Computed values

Task: estimate the r2SCAN+rVV10 result for ZrTaSe4 (C2/m).
Answer: second-order elastic constant C44 40.1 GPa, second-order elastic constant C55 28.6 GPa, second-order elastic constant C66 25.3 GPa, second-order elastic constant C15 -4.3 GPa, second-order elastic constant C25 -9.5 GPa and second-order elastic constant C35 -30.1 GPa